Simulation summary

Formula & Case & Functional & Remark & Hirshfeld atomic charge q(Si) of the reacting atom at the TS [e] & Hirshfeld atomic charge q(C) of the reacting atom at the TS [e] & Hirshfeld atomic charge q(F) of the reacting atom at the TS [e] \\
\hline
amorphous Si₃N₄ terminated with 4.3 F atoms and 4.3 NH groups per nm² & etch step (*N)SiF3 + CH3F(g) → *N(CH3) + SiF4(g) (CH3F breaking the last Si-N back bond; once the site has reacted with 2 HF), Si center with bond distances of 1.57, 1.58 and 1.58 Å to F and 1.67 Å to N before reaction, 1.67 Å bond cleaved, 1.16 nm² simulation cell & r2SCAN+rVV10 & one patch of a glass that a learned potential made; one site of one small amorphous model; the surface is metastable, as it has a lower form & 0.53 & 0.10 & -0.18 \\